Calculated properties

compound	system	theory	remark	polycrystalline bulk modulus in the Hill approximation [GPa]	shear modulus (Voigt–Reuss–Hill average) [GPa]
vacancy-compensated Y-doped Pca2₁ ZrO2, Y on 12.5% of cation sites and vacancies on 3.12% of O sites	stress-free, one quasi-random Zr28Y4O62 cell	DFT (LDA)	not checked against measurements; a more distorted form of the stress-free polar phase is lower	217	88
charge-compensated Nd-doped tetragonal Hf0.5Zr0.5O2 (P42/nmc) with Nd on 12.5% of cation sites and vacancies on 3.12% of O sites	stress-free, one quasi-random Hf14Zr14Nd4O62 cell	r2SCAN+rVV10	not checked against measurements; the tetragonal cell is distorted, and is tetragonal only on average	205	59
polar orthorhombic Hf0.5Zr0.5O2 (space group 29) with a cation-site Ce fraction of 6.25%	stress-free, one quasi-random Hf15Zr15Ce2O64 cell	r2SCAN+rVV10	not checked against measurements	217	110
polar orthorhombic (Pca21) HfO2 with Ce on 12.5% of the cation sites, with the dopants filling adjacent cation planes in turn, normal to the polar phase's b axis	stress-free, Hf28Ce4O64 cell	DFT-r2SCAN	not checked against measurements	212	105
tetragonal (P42/nmc) Hf0.5Zr0.5O2 with Ga on 6.25% of the cation sites and compensating vacancies on 1.56% of the O sites	stress-free, one quasi-random Hf15Zr15Ga2O63 cell	r2SCAN+rVV10	not checked against measurements	161	52
polar orthorhombic (Pca21) ZrO2 with La on 12.5% of the cation sites and Ta on 12.5% of the cation sites	stress-free, one quasi-random Zr24La4Ta4O64 cell	r2SCAN+rVV10	not checked against measurements; the polar phase is strongly distorted; uncertain, as one strain is very soft	148	49
polar orthorhombic (Pca21) Hf0.5Zr0.5O2 with Sc on 18.8% of the cation sites and compensating vacancies on 4.69% of the O sites	stress-free, one quasi-random Hf13Zr13Sc6O61 cell	r2SCAN+rVV10	not checked against measurements; the polar phase is strongly distorted; a more distorted form of the stress-free polar phase is lower; uncertain, as one strain is very soft	210	88
Hf0.5Zr0.5O2 (polar orthorhombic, No. 29) doped with La on 3.12% of cation sites and F on 1.56% of anion sites	stress-free, one quasi-random Zr16Hf15LaO63F cell	DFT-r2SCAN	not checked against measurements	206	106